Calculated properties

Task: estimate the PBEsol on HSE06 geometries result for Li on Zn's site in InGaZnO4 (P2/m) (Ga and Zn ordered in rows, charge +1, spin 1, about C1 symmetry).
Answer: net spin on all the Ga atoms -0.03 electrons, net spin on all the In atoms 0.00 electrons, net spin on all the Li atoms -0.01 electrons, net spin on all the O atoms 1.91 electrons and net spin on all the Zn atoms 0.12 electrons

Q: What does dielectric-dependent range-separated hybrid r2SCAN give for P on Mo's site in free-standing monolayer 2H-MoTe2 (remark: such values missed their lab check)?
A: The transition level above valence band (+1/0) is 0.42 eV, the transition level below conduction band (+1/0) is 1.48 eV, the transition level relative to the vacuum level (+1/0) is -4.97 eV, the transition level above valence band (0/-1) is 1.10 eV, the transition level below conduction band (0/-1) is 0.81 eV and the transition level relative to the vacuum level (0/-1) is -4.30 eV.

Task: estimate the TASK result for an O vacancy near the interface of SiO2 on GaN(1-100) (0.7 Å into the amorphous SiO2 from interface 2, at a site bonded to 1 Ga + 1 Si) (remark: one site in one model; not converged with the cell's size; the same calculation in HSE06 missed its lab check).
Answer: transition level above valence band of GaN (+2/0) 1.07 eV

Q: What does transition-state theory on r2SCAN+rVV10 give for the reaction Si2H6(g) → Si2H5* + H* (dissociative adsorption; Si2H5 goes to the Ge atom and H to the Si atom) at the two atoms of one dimer (bare Si and bare Ge) on unpassivated, adsorbate-free Si(001) surface, 2×1 (in-plane supercell area 2.36 nm²) (remark: this method missed its lab check on barriers)?
A: The log10 of the rate constant of crossing the barrier in s⁻¹ (from the adsorbed state, 800 °C) is 10.4 and the log10 of the rate constant of crossing the barrier in s⁻¹ (from the adsorbed state, 1000 °C) is 10.6.

Q: What does LDA give for polar orthorhombic (Pca21) Hf0.5Zr0.5O2 with La on 6.25% of the cation sites and compensating vacancies on 1.56% of the O sites ((111) film at +3% biaxial strain, one quasi-random Hf15Zr15La2O63 cell, uniform polarization reversal with oxygen crossing the cation planes, through Pbcm) (remark: the same calculation in r2SCAN+rVV10 missed its lab check; real films switch at far lower fields)?
A: The intrinsic coercive field from the path's steepest slope (forward) is 19.7 MV/cm and the intrinsic coercive field from the path's steepest slope (backward) is 18.4 MV/cm.

Q: What does ωB97M-V/C-PCM//B3LYP-D4 give for the wet-etch step in which aqueous HF2⁻ breaks the Ge-Si bond of the SiGe cluster model Ge(GeH3)(SiH3)(OH)-SiH3 (direct mechanism with no adduct intermediate, 3 additional explicit waters, etchant concentration 1 mol/L) (remark: this method missed its lab check; rough, as its top isn't a saddle; ωB97M-V's barriers for Ge and SiGe are far above those from measured etch rates)?
A: The Gibbs energy barrier at 25 °C (largest rise from the reactants or any minimum reached first) is 148.6 kJ/mol and the log10 of the Eyring rate per bond in s⁻¹ (25 °C, 1 mol/L of etchant) is -13.2.

Q: What does r2SCAN+rVV10 on rev-vdW-DF2 geometries give for an ordered monolayer of the amine C8H19N (R-NH2 → RNH2*, R = octyl) on bare Cu(100) surface (molecular coverage 5.26 nm⁻², 2 per periodic cell) (remark: not checked against measurements)?
A: The reaction energy per molecule (from the uncoated surface and the gas, negative if favourable) is -1.33 eV and the work function of the uncoated surface is 4.66 eV.

Q: What does RPBE//rev-vdW-DF2 give for the reaction TiCpN* + H* → TiN* + CpH* on N/Ti-terminated TiN(100) (remark: only an estimate, as no saddle converged)?
A: The activation barrier from the separately adsorbed reactants is 2.04 eV.

Q: What does rev-vdW-DF2 give for one Ir atom on a free-standing 1H-NbS2 monolayer with a top-bottom S vacancy pair at the closest possible separation (at the saddle point for penetration through the sheet) (remark: the spin state depends on the k-mesh)?
A: The Hirshfeld moment of Ir is 0.00 μB and the net spin moment is 0 μB.

Q: What does HSE06 give for Rh on Zr's site in monoclinic ZrO2 (P21/c) (net spin 1 μB at charge -2 and 0 μB at charge -3) (remark: one charge is never the lowest (negative U); the host also self-traps holes; such energies were too low in their lab check)?
A: The vertical emission energy if radiative (hole capture at charge -3) is 3.08 eV and the vertical photoionization energy (hole release from charge -2) is 4.87 eV.

Q: What does r2SCAN give for a molybdenum-on-titanium substitution in pentatitanium trisilicide (P63/mcm, no. 193) (most stable of the symmetry-inequivalent sites) (remark: not checked against measurements)?
A: The solution energy (against bulk Mo and bulk Ti) is 0.14 eV.

Q: What does PBEsol (partly with r2SCAN force constants) + T-matrix and Boltzmann transport give for a gold-on-magnesium substitution in magnesium oxide (Fm-3m, no. 225) (1 × 10^20 defects per cm^3, each with charge +1 and 2 unpaired electrons, no phonon scattering by free carriers) (remark: the same calculation in r2SCAN missed its lab check on dopants that give free carriers; the defect's scattering is probably a little low; leaves out scattering by the defect's spin or reorientation)?
A: The reduction of the lattice thermal conductivity at 300 K is 31 % and the added thermal resistivity at 300 K is 8.4 m K/kW.

Q: What does rev-vdW-DF2 give for BF adsorbed on the Ir (111) facet?
A: The shortest bond from adsorbate B to surface Ir is 2.13 Å and the B-F bond length within the adsorbate is 1.32 Å.

Q: What does transition-state theory on r2SCAN+rVV10 give for the reaction O-H* + Hf(MeCp)2Me(OMe) → O-Hf(MeCp)2Me* + MeOH (Hf(MeCp)2Me(OMe) = methoxo(methyl)bis(methylcyclopentadienyl)hafnium) at a full inhibitor layer of trimethoxy(propyl)silane (bound by Si(nPr)(OMe)3 + H* → SiC5H13O2* + CH4O; 2.5 per nm²), less one molecule per cell, on amorphous HfO2 with 6.7×10¹⁴ OH/cm² (1.19 nm² periodic slab, gas held at 10 Pa) (remark: not checked against measurements; from a constrained structure, not a true saddle; one patch of a glass that a learned potential made; the products lie above the transition state; with estimated vibrations)?
A: The Arrhenius activation energy of the reaction from the adsorbed state (250 °C) is 1.62 eV, the log10 of the prefactor of the reaction from the adsorbed state in s⁻¹ (250 °C) is 10.8, the log10 of the rate constant of the reaction from the adsorbed state in s⁻¹ (250 °C) is -4.8 and the log10 of the reaction probability per collision (250 °C) is -14.2.

Task: estimate the r2SCAN ΔSCF on r2SCAN+rVV10 geometries result for a surface N atom (bonded to 3 Si; 3.1 Å below the surface's top heavy atom) of amorphous Si3N4 with 4.3 F and 4.3 NH per nm² (remark: its lab check passed, but had no case like this; one small patch, and a learned potential made the glass; the surface is metastable, as it has a lower form).
Answer: core-level N 1s binding energy (from the vacuum level, calibrated to one measured line) 402.11 eV

Task: estimate the PBEsol + Boltzmann transport with a constant mean free path result for LuCuSn (P63/mmc, no. 194) (at the r2SCAN equilibrium geometry) (remark: the same calculation in r2SCAN missed its lab check; the mean Hall coefficient's sign depends on the scattering that is assumed).
Answer: ordinary weak-field Hall coefficient at 295 K (negative if electron-like) (field along a) -0.365 ×10⁻¹⁰ m³/C, ordinary weak-field Hall coefficient at 295 K (negative if electron-like) (field along c) -0.791 ×10⁻¹⁰ m³/C and ordinary weak-field Hall coefficient at 295 K (negative if electron-like) (averaged over directions) -0.507 ×10⁻¹⁰ m³/C

Q: What does r2SCAN give for an In atom (neighbours O at 2.07, 2.08, 2.11, 2.16 and 2.16 Å; nearest metal Zn at 3.03 Å; 4.54 Å from the defect) at interstitial H (charge 0; as H on metal; nearest metals Zn at 1.7 Å, Zn at 1.8 Å, Zn at 2.9 Å, In at 3.1 Å and Zn at 3.2 Å) in a-In-Zn-O (cation ratio In:Zn = 1:2) (remark: a learned potential made the glass; this form is never the stable one in HSE06)?
A: The net s spin on the atom (in its PAW sphere) is -0.002 electrons, the net p spin on the atom (in its PAW sphere) is 0.000 electrons and the net d spin on the atom (in its PAW sphere) is 0.003 electrons.

Task: estimate the LC-ωPBE-D3(BJ)/SMD//B3LYP-D4 result for aqueous Si-O scission with the HF/H3O⁺ pair as the etchant (Si(OH)F2-OSiH3 cluster for SiO2) (associative route in 1 M pre-associated etchant with 3 extra explicit solvent waters) (remark: this method missed its lab check).
Answer: Gibbs energy barrier at 25 °C (largest rise from the reactants or any minimum reached first) 53.3 kJ/mol and log10 of the Eyring rate per bond in s⁻¹ (25 °C, 1 mol/L of preassociated etchant) 3.5

Task: estimate the HSE06 result for layer-ordered wurtzite AlN with dopants filling adjoining basal planes in succession (Mg on 25% and Zr on 25% of all cation sites) (unstrained Al24Mg12Zr12N48 supercell).
Answer: static permittivity perpendicular to c (at fixed strain) 9.99 and static permittivity along c (at fixed strain) 11.11

Q: What does r2SCAN+rVV10 on rescaled rev-vdW-DF2 geometries give for the Si-terminated C54 TiSi2(111) slab with N substituted at one Si site 0.6 Å below the surface (lattice parameters a < b < c, N moves off the lattice site on relaxation) (remark: the same calculation in rev-vdW-DF2 missed its lab check on pure metals; the clean surface is partly reconstructed; metastable, as a structure with a displaced host atom lies lower; reference state: metastable, as a structure with a displaced host atom lies lower)?
A: The segregation energy (from the like site 4.4 Å deep, negative if this site is favored) is -1.87 eV.

Task: estimate the PBEsol result for Zn and Si co-doped wurtzite GaN (25% and 25% of cation sites, respectively) (cell and ions relaxed to zero stress, single Ga24Zn12Si12N48 SQS cell) (remark: the same calculation in HSE06 missed its lab check).
Answer: computed band gap (counting any defect levels) 1.31 eV

Task: estimate the ωB97X-D3(BJ) result for gaseous InFBr2 (name: dibromofluoroindium).
Answer: zero-point energy 0.091 eV

Q: What does LDA give for wurtzite AlN with Sc on 25% of the cation sites ((0001) film at -1% biaxial strain, one quasi-random Al36Sc12N48 cell) (remark: not checked against measurements)?
A: The lattice constant a is 3.171 Å and the lattice constant c is 4.997 Å.

Q: What does transition-state theory on rev-vdW-DF2//r2SCAN+rVV10 give for the reaction Ru(C6H6)(chd) → Ru(chd)* + C6H6* (Ru(C6H6)(chd) = (benzene)(1,3-cyclohexadiene)ruthenium) at a full inhibitor layer of butanethiol (bound by BuSH → C4H9S* + ½ H2; 5.7 per nm²), less one molecule per cell, on clean Ru(0001) surface (1.57 nm² periodic slab, gas held at 10 Pa) (remark: not checked against measurements; a structure isn't fully relaxed; an upper limit; from a constrained structure, not a true saddle; the true top may be higher; with estimated vibrations)?
A: The log10 of the rate constant of the reaction from the adsorbed state in s⁻¹ (250 °C) is -7.8.

Q: What does binary-encounter-Bethe (BEB) theory on Hartree-Fock orbitals with an ωB97M-V threshold give for gaseous SiOCl(OH) (name: chloro(hydroxo)oxosilicon) (remark: not checked against measurements)?
A: The electron-impact ionization rate coefficient (Maxwellian electrons, kT = 2 eV) is 1.1e-16 m³/s, the electron-impact ionization rate coefficient (Maxwellian electrons, kT = 3 eV) is 1.1e-15 m³/s, the electron-impact ionization rate coefficient (Maxwellian electrons, kT = 5 eV) is 8.5e-15 m³/s and the electron-impact ionization rate coefficient (Maxwellian electrons, kT = 10 eV) is 5.1e-14 m³/s.

Task: estimate the scalar-relativistic MP2 result for an isolated pair of neutral Cd and Tl atoms (lowest electronic state found, relative to the separate atoms) (remark: not checked against measurements; lacks spin-orbit coupling, which matters here).
Answer: interaction energy (2 Å apart) 4.790 eV, interaction energy (2.2 Å apart) 1.961 eV, interaction energy (2.4 Å apart) 0.690 eV, interaction energy (2.6 Å apart) 0.106 eV and interaction energy (2.8 Å apart) -0.156 eV

Task: estimate the rev-vdW-DF2 result for WOI4(a) → WOI3(a) + I(a) on the W(110) facet (remark: a reactant or product has no intact minimum).
Answer: W-I distance in the transition state (breaking bond) 3.22 Å, magnitude of the transition state's imaginary frequency (rigid slab) 40 cm-1 and net Bader charge on the adsorbate in the transition state -1.46 e

Q: What does HSE06 give for an interstitial C atom close to the interface between SiO2 and 4H-SiC(1-100) (3.9 Å into the 4H-SiC from interface 1, bonded to 1 C + 2 Si at charge +2, bonded to 1 C + 3 Si at charge -2) (remark: one site in one model; this method missed its lab check)?
A: The transition level above valence band of 4H-SiC (+2/+1) is 0.81 eV, the transition level below conduction band of 4H-SiC (+2/+1) is 2.32 eV, the transition level above valence band of amorphous SiO2 (+2/+1) is 2.97 eV, the transition level below conduction band of amorphous SiO2 (+2/+1) is 4.50 eV, the transition level above valence band of 4H-SiC (+1/0) is 1.38 eV and the transition level below conduction band of 4H-SiC (+1/0) is 1.75 eV.

Task: estimate the B2GP-PLYP-D3(BJ)//ωB97X-D3(BJ) result for the gas-phase dissociation WCl5(PMe3) → WCl4(PMe3) + Cl (remark: not checked against measurements).
Answer: bond dissociation energy at 0 K 2.80 eV

Q: What does rev-vdW-DF2//r2SCAN+rVV10 give for the reaction Pd(NH3)* + 2 Cl* → Pd vacancy + PdCl2(NH3)(g) at a top Pd atom (originally bonded to 4 Cl) on α-PdCl2(110) (1.55 nm² slab cell) (remark: not checked against measurements)?
A: The desorption energy of the etch product is 3.55 eV.

Task: estimate the r2SCAN result for an O atom (bonded to 3 Ga; 2.89 Å from the defect) at an O vacancy (charge +2; the missing O was bonded to 3 Ga; nearest metals Ga at 2.0 Å, Ga at 2.1 Å, Ga at 2.7 Å, Ga at 3.0 Å and Ga at 3.0 Å) in amorphous Ga2O3 (remark: such values missed their lab check; a learned potential made the glass; the sign means little, as η is near 1).
Answer: quadrupole coupling C_Q of ¹⁷O -3.60 MHz and field-gradient asymmetry η 0.96

Task: estimate the RPBE result for the Zr adatom on CrB-structured ZrSi(001) with mixed Si–Zr termination (non-reconstructed surface) (remark: not checked against measurements; its lowest form is Zr on Si's site plus Si adatom; this ideal face wouldn't be stable in equilibrium).
Answer: effective formation energy (against the bulk, stoichiometric crystal at 300 °C) 1.54 eV